DFT results

1. monoclinic Sr(NH3)2Te in C2/c, monoclinic: r²SCAN r2SCAN-calculated ε_inf 3.83
2. orthorhombic TiTaB2 in Pmc2_1, orthorhombic: GGA-PBEsol G-modulus 213 GPa, Young's modulus 503 GPa